First-principles data

compound & space group & method & D$_{calc}$ [g/cm^3] & ΔE vs. competing phases [meV atom⁻¹] \\
\hline
monoclinic Dy$_9$S$_8$F$_{11}$ & #12 & r2SCAN+rVV10 & 7.56 & 35 \\